First-principles data

YPt2Ge2 (P4/nmm) by DFT (LDA) (remark: doubtful: it includes the strain energy of another functional's geometry) → heat of formation -0.91 eV per atom
TiZr2Ga2 (P4/mbm) by PET-OMat-S (machine-learned potential) → heat of formation -0.50 eV per atom